DFT results

the reaction CH3CH(CH3)OH* → CH3CH(CH2)OH* + H* on Cu(111) | harmonic transition-state theory on rev-vdW-DF2 (remark: this method missed its lab check on barriers) | log10 of the forward rate constant in s⁻¹ (200 °C) -2.1 | log10 of the forward rate constant in s⁻¹ (300 °C) 0.4 | log10 of the forward rate constant in s⁻¹ (400 °C) 2.1 | log10 of the backward rate constant in s⁻¹ (300 °C, per site at unit coverages) 7.4 | log10 of the reaction probability per collision from the gas (300 °C) -11.5
Mo3Si (space group Pm-3n), substitutional W impurity at the Si site | PBEsol + defect scattering theory (remark: not checked against measurements) | residual resistivity in the dilute limit 21.6 μΩ cm per at.%
3-atom Mo cluster on TiN(111) terminated by a complete NH layer at the positions of the next N layer, unreacted with the surface | DFT-PBEsol (remark: the same calculation in r2SCAN+rVV10 missed its lab check; rests on an intact structure that is metastable against reacting with the surface; an idealized termination) | energy of the heaped or upright form less the flat-lying form -0.42 eV
clean Ge(001)-(2×1), reaction Ga (adatom) + Ge (top layer) → Ga (top layer) + Ge (adatom) (an adatom's exchange into the top layer), lateral cell area of 2.56 nm² | r2SCAN+rVV10 | zero-point correction to the activation barrier -0.01 eV | zero-point correction to the reaction energy 0.00 eV
amorphous SiO2 surface with 4.1 OH nm⁻², etch step (*O)2SiF(OH) + HF(g) → (*O)2SiF2 + H2O(g) (HF replacing OH), four-coordinate silicon site, initial bond distances 1.59 Å to fluorine and 1.59, 1.61 and 1.63 Å to oxygen, 1.45 nm² cell | rev-vdW-DF2//r2SCAN+rVV10 (remark: not checked against measurements; one patch of a glass that a learned potential made; one site of one small amorphous model; the reference surface relaxed to a lower form; the surface is metastable, as it has a lower form) | adsorption energy before reaction (negative if bound) -0.46 eV | reaction energy (from the separated reactants to the separated products) -0.20 eV | reaction energy (from the separated reactants to the adsorbed products, before desorption) -0.46 eV | desorption energy of the gaseous product 0.26 eV
the 180° domain wall on (10-10) in wurtzite SiC, the zigzag inversion boundary IDB*, at -4% biaxial strain across the polar axis | LDA on r2SCAN+rVV10 geometries (remark: not checked against measurements) | wall energy 595.9 mJ/m²
wurtzite GaN (space group P63mc), substitutional Ge impurity at the Ga site adjacent to the H interstitial, most stable geometry for each charge state | DD-r2SCAN (remark: not checked against measurements) | lowest principal value of the elastic dipole (positive if it expands the crystal) (charge 0) -0.2 eV | middle principal value of the elastic dipole (positive if it expands the crystal) (charge 0) 2.4 eV | highest principal value of the elastic dipole (positive if it expands the crystal) (charge 0) 4.9 eV
Mo(110) slab with a p(2×1) array of O adatoms in threefold-coordinated hollows (½ monolayer), surface Mo atom (bonded to 2 O and 10 Mo, and to O of the adsorbate; 1.1 Å below the adsorbate-free surface's top heavy atom) beside intact adsorbed RuCpEt(CO)2, adsorbed at a surface density of 0.89 × 10¹⁴ per cm² | RPBE ΔSCF on r2SCAN+rVV10 geometries (remark: its lab check passed, but had no case like this) | core-level Mo 3d5/2 binding energy (from the Fermi level, calibrated to one measured line) 228.30 eV | core-level Mo 3d5/2 binding-energy shift (relative to the substrate's own line) 0.41 eV
germanium (space group Fd-3m) substitutionally doped with arsenic to 6.8×10²⁰ atoms/cm³ (1.56 atomic percent), neutral dopants in a periodic supercell, undoped r2SCAN lattice parameters, without SOC, CBM taken at L | DFT-r2SCAN (remark: the same calculation in HSE06 missed its lab check; the band edge that is followed isn't the host's outermost in this method) | theoretical change in the band gap (undoped host with as many electrons in jellium) -0.007 eV
unsupported 10-cation-layer slab model of the rutile (P42/mnm) SnO2 (101) surface, pristine surface | r2SCAN+rVV10 (remark: not checked against measurements) | mean bond length of O bound to 2 cations (at the surface) 1.99 Å | mean Bader charge of O bound to 2 cations (at the surface) -1.20 e | mean bond length of O bound to 3 cations (at the surface) 2.13 Å | mean Bader charge of O bound to 3 cations (at the surface) -1.26 e
threefold-coordinated C atom (Si_3≡C•) near the interface of SiO2 on polar 4H-SiC faces, 0.8 Å into the 4H-SiC from interface 2, the C face, (000-1), of 4H-SiC against SiO2, total charge +1, reaction: C-H → bare C + H in a nearby bond | r2SCAN + harmonic transition-state theory (remark: one path at one site in one model; the bonds that change differ from those named; only H's modes are counted; no tunnelling; the same calculation in HSE06 missed its lab check) | kinetic isotope effect on the reverse rate, hydrogen over deuterium (at 125 °C) 3.3 | kinetic isotope effect on the reverse rate, hydrogen over deuterium (at 400 °C) 2.1
otherwise H-covered Si(001) with a (2×1) reconstruction, reaction SnH3* + H* → SnH2* + H2(g) (elimination from an adsorbed fragment; the group's H leaves with the other site's H) at neighbouring atoms of two dimers in one row (Ge-SnH3 and Ge-H), lateral cell area of 2.36 nm² | r2SCAN+rVV10 | H-H distance at the transition state (a bond that the reaction forms) 0.78 Å | Sn-H distance at the transition state (a bond that the reaction breaks) 2.56 Å | Ge-H distance at the transition state (a bond that the reaction breaks) 2.27 Å | lower bound on the transition state's imaginary frequency 69 cm-1
Al (space group Fm-3m), Si_Al-O_i pair, supercell of 108 sites, pair distance 3.29 Å, 2 shared host neighbours, O with 4 neighbouring Al | DFT-r2SCAN | shortest O-Al distance 1.87 Å
beta-Si3N4, missing N atom adjacent to a missing Si atom, charge 0, spin 1/2, on the N site with 3 Si at a mean 1.73 Å, about Cs symmetry, nucleus: N with 2 Si at 1.62 to 1.63 Å, 3.06 Å from the atom with the most spin, mean of 2 alike | PBEsol on HSE06 geometries | isotropic ¹⁴N hyperfine coupling a 8.57 MHz | axial ¹⁴N hyperfine coupling b (A∥ = a + 2b) 5.21 MHz | quadrupole coupling eQVzz/h of ¹⁴N -1.03 MHz | net spin on the atom (in its Voronoi cell) 0.112 electrons
Ru(0001) surface with a (2×2) quarter-monolayer oxygen overlayer at hcp sites and 15.9 subsequently adsorbed fluorine atoms per nm², A = 1.01 nm² per surface cell | RPBE//r2SCAN+rVV10 (remark: a rebuilt layer, which a real surface needn't reach; r2SCAN+rVV10 missed its lab check on level shifts) | work function 7.29 eV | change in work function from the unmodified surface 2.29 eV
ZrSiO4 (space group I41/amd), substitutional La impurity at the Zr site, most stable geometry for each charge state | HSEsol (remark: the supercell may bias an open shell's anisotropy; not checked against measurements) | slope of the formation energy with tensile biaxial strain in the (001) plane (charge 0) -298 meV/% | slope of the formation energy with tensile strain under uniaxial stress along [100] (charge 0, minimum over orientations) -157 meV/% | slope of the formation energy with tensile strain under uniaxial stress along [100] (charge 0, maximum over orientations) -125 meV/%